Formula	Symmetry	System	Theory	Result	experiment
LaY2Ir	Pnma	-	r²SCAN	calculated density 7.35 g/cm3; signed distance to the hull of all other phases (positive above) 13 meV per atom; cohesive energy (E_coh) 5.40 eV atom⁻¹; electronic DOS g(EF) 0.81 per eV per atom	-
Hf₃ZrO(001) surface	Cm	-	r²SCAN	molecular NH₃ adsorption energy (DFT, r2SCAN) -1.12 eV	-
ZrSiO4	I41/amd	-	r²SCAN+rVV10	calculated density 4.66 g/cm3; signed distance to the hull of all other phases (positive above) -52 meV per atom; cohesive energy (E_coh) 7.15 eV atom⁻¹	density 4.6 g/cm³ (zircon, pycnometry)
η-Hf3N2	R-3m	(0001) surface	the study of adsorption in HSE06+D4 (starting from r²SCAN's structures)	HSE06-D4 Ead of H -1.62 eV	-
La₅Si₃(0001) surface	P6₃/mcm	-	r²SCAN	surface formation energy 0.79 J/m²	-
Ca₃Al₃N₅	P1̄	-	r²SCAN	magnetic moment per atom 0.00 μ_B/atom	-
Cu₂CdGeTe₃Se	Cm	ruthenium at the copper position	the study of a defect (r²SCAN+rVV10, against HSE06's band edges)	defect formation energy at mid-gap under the most favorable growth conditions 2.74 eV	-
Pt2Si	P-62m	(11-21) surface	RPBE	RPBE ΔE_ads(*H) -0.395 eV; *CO adsorption energy ΔE from RPBE -1.37 eV; ΔE_H* − ΔE_CO* from RPBE 0.98 eV	-
Ca₆Pd₅	Immm	-	r²SCAN	shear modulus of elasticity 22 GPa; elastic modulus (E) 58 GPa	-
Rb₃GeO₃(NH₂)	P1̄	-	r²SCAN	calculated density 3.93 g/cm3; signed distance to the hull of all other phases (positive above) -14 meV per atom; cohesive energy (E_coh) 3.74 eV atom⁻¹	-
PdZr15O32	P1	-	r²SCAN	shear modulus of elasticity 49 GPa; elastic modulus (E) 132 GPa	-
Nd₃AgSiS₇	P6₃	-	the study of doping limits (r²SCAN+rVV10, against HSE06's band edges)	n-type Fermi-level pinning position below the conduction band edge 0.875 eV	-
ZrCo2B2	I4/mmm	-	r²SCAN	formation enthalpy -0.61 eV atom⁻¹	-
CaHf₁₅O₃₁	P1	-	HSE06	computed Eg 4.89 eV	-
stannite CuZn₂InS₄	I4̄2m	-	the study of doping limits (r²SCAN, against HSE06's band edges)	n-type Fermi-level pinning position below the conduction band edge 0.44 eV; p-type pinning level E_pin − E_VBM 0.43 eV	-
pre-perovskite lead titanate	-	-	r²SCAN	shear modulus of elasticity 42 GPa; elastic modulus (E) 105 GPa	PbTiO3 (P4mm): Young's modulus 81 GPa (298 K)